Simulation summary

| Compound | Symmetry | System | Theory | Remark | Result |
|---|---|---|---|---|---|
| Cl-passivated Si(100)-2×1 with each dimer atom bonded to one Cl | - | reaction MoO2Cl2 → MoO2Cl2(Cl)* (in which the surface's Si-Cl bond parts, with what it took from the surface in brackets), supercell area of 1.18 nm² | HSE06-D3(BJ)//r²SCAN+rVV10 | not checked against measurements | reaction energy (from the separated reactants to the adsorbed products) -0.55 eV |
| single gas-phase pair of neutral Fe and Pb atoms | - | lowest-energy electronic solution found, head-on encounter, energy as E_CM | scalar-relativistic PBE0 | not checked against measurements | distance of closest approach (at 300 eV) 0.896 Å; distance of closest approach (at 1000 eV) 0.661 Å; distance of closest approach (at 3000 eV) 0.4818 Å |
| one Cl atom on free-standing graphene with a single C vacancy | - | - | r²SCAN+rVV10 | barely checked against measurements | binding energy (at its deepest site, against the free atom, positive if bound) 2.92 eV; energy relative to ½ Cl2 (at its deepest site) -1.63 eV |
| NH2/NH-terminated β-Si3N4(0001) (6.0 NH2 nm⁻², 6.0 NH nm⁻²) | - | band of the antisymmetric C-H stretch of CH2 bonded to two C (mixed with the antisymmetric C-H stretch of CH2 bonded to C and Si; antisymmetric C-H stretch of CH3 bonded to C; one mode per cell) at the reacting site after the step N-H* + Si(nPr)Cl3 → N-Si(nPr)Cl2* + HCl, simulation cell of 1.5 nm² | r²SCAN+rVV10 | not checked against measurements; the product may have lower forms | infrared intensity (per cell, field normal to the surface) 2.1 km/mol |
| α-GeTe | R3m | Al on Ge's site | DD-RSH-CAM | spin-orbit coupling matters here, and is left out; a charge may not be stable; this method missed its lab check | transition level above valence band (+1/0) 0.11 eV; transition level below conduction band (+1/0) 0.43 eV; transition level above valence band (0/-1) 0.23 eV; transition level below conduction band (0/-1) 0.31 eV |
| Cl-doped Σ9 (221)[1-10] symmetric tilt grain boundary of fcc Rh | - | solute concentration at the boundary of 1 atom/0.87 nm² | RPBE | only its sign in r2SCAN was checked against measurements | Rice-Wang change in the work of separation per solute atom (negative if embrittling) (solute at its most stable site on either fracture surface) -3.79 eV |
| copper | Fm-3m | suspended (111)-oriented film, 3.1 nm in thickness,, 15 layers of atoms, upper face decorated with ordered hydrogen adatoms at an areal density of 9 nm⁻² | DFT (r2SCAN) | - | density of states at the Fermi level (per atom of the conductor) 0.296 states/(eV atom) |
| amorphous InGaZnO4 (cooled at 270 K/ps) | - | O atom (neighbours Zn at 1.89 Å (which has 4 O), Zn at 1.97 Å (5 O), In at 2.09 Å (6 O)), defect-free, quenched sample 2, 1 eV broadening, energy scale calibrated to ZnO's measured peak | r²SCAN with half a core hole | such values missed their lab check; a learned potential made the glass | onset of the O K-edge absorption (where the cross-section reaches 0.25 Mb) 531.15 eV; centroid of the O K-edge absorption (over 528 to 548 eV) 538.62 eV; peak energy of the O K-edge absorption (1st of 3 peaks) 533.9 eV; peak energy of the O K-edge absorption (2nd of 3 peaks) 538.4 eV; peak energy of the O K-edge absorption (3rd of 3 peaks) 544.4 eV |
| gas-phase dissociation HfCl2(NMe2)2 → HfCl(NMe2)2 + Cl | - | - | PBE0-D3(BJ)//ωB97X-D3(BJ) | not checked against measurements | bond dissociation energy at 0 K 5.41 eV |
| amorphous Al2O3 with 7.2 OH/nm² | - | reaction SiMe3(OMe) → SiMe3* + OMe* (SiMe3(OMe) = methoxytrimethylsilane), supercell area of 1.11 nm² | ωB97M-V//r²SCAN+rVV10 | r2SCAN+rVV10 missed its lab check on barriers; one patch of a glass that a learned potential made; the slab has a lower form | activation barrier (from the adsorbed state) 1.17 eV; transition-state energy (relative to the separated reactants) -0.11 eV |
| Al | Fm-3m | Ir on Al's site at the intrinsic stacking fault on (111), relative to its site in the bulk | PBEsol on rescaled r²SCAN geometries (VASP) | not checked against measurements; a relaxation didn't converge; the reference site may not be converged | site energy (1.2 Å from the fault's middle, in hexagonal stacking) 0.097 eV; site energy (3.5 Å from the fault's middle, in cubic stacking) 0.135 eV; site energy (5.8 Å from the fault's middle, in cubic stacking) -0.084 eV |
| wurtzite AlN | P63mc | Ge on Al's site, net spin 0 μB at charge +1 and 1 μB at charge 0 | DD-r²SCAN | one charge is never the lowest (negative U); from an extrapolated curve; such barriers missed their lab check, and real ones can be far lower | classical capture barrier from the configuration-coordinate curves (electron capture at charge +1) 0.07 eV; Marcus capture barrier (electron capture at charge +1) 0.08 eV |
| gas-phase dissociation APTES → CH3CH2OSi(CH2CH2CH2)(OCH2CH3)2 + NH2 | - | parent molecule: (3-aminopropyl)triethoxysilane | r²SCAN-D4//ωB97X-D3(BJ) | not checked against measurements | bond dissociation energy at 0 K 3.29 eV |
| loss of one H atom from adsorbed CH3CNCH3 to the surface, forming CH3NCCH2* and H*, on Al-terminated RuAl(100) | - | - | harmonic transition-state theory on r²SCAN+rVV10//rev-vdW-DF2 | the same calculation in rev-vdW-DF2 missed its lab check on barriers | log10 of the forward rate constant in s⁻¹ (200 °C) -3.1; log10 of the forward rate constant in s⁻¹ (300 °C) -0.4; log10 of the forward rate constant in s⁻¹ (400 °C) 1.5; log10 of the backward rate constant in s⁻¹ (300 °C, per site at unit coverages) 3.1 |
| oxidative addition reaction [Ru(tmm)(CO)2] + CH3OH → [RuH(CH3O)(tmm)(CO)2] in the gas phase | - | tmm: trimethylenemethane | PW6B95-D3(BJ)//ωB97X-D3(BJ) | the same calculation in ωB97M-V missed its lab check on transition metals' reaction enthalpies; a species has a lower, rearranged form | reaction enthalpy at 298 K 81.2 kJ/mol |
| proton bound to O at the 180° domain wall on (11-20) in R3c LiNbO3 | - | Y-type wall, q = +1, defect at (0.875, 0.25, 0.625) in the rhombohedral cell of the paraelectric parent, 82 Å² of wall per defect | LDA on r²SCAN+rVV10 geometries | not checked against measurements; uncorrected for its images' field, which can attract the wall | binding energy to the wall (positive if they attract) 0.060 eV; size of its energy difference between the two domains 0.003 eV |